The recoil ejection of F from the surface of pristine Ru(0001) after an uptake of 1.3 F atoms nm⁻² (outermost F atom with 3 F-Ru bonds to the surface, 4.323 eV recoil along the outward surface normal, 0.76 nm² cell, 0 K, single trajectory) was studied in r2SCAN molecular dynamics (remark: the fragment may still share charge with the slab where its flight was stopped), where its restoring force on the fluorine atom at t = 8.32 fs equals 2.28 eV/Å, its restoring force on the fluorine atom at t = 18.07 fs equals 2.01 eV/Å, its restoring force on the fluorine atom at t = 27.94 fs equals 1.44 eV/Å, its restoring force on the fluorine atom at t = 42.37 fs equals 0.60 eV/Å and its restoring force on the fluorine atom at t = 58.95 fs equals 0.26 eV/Å.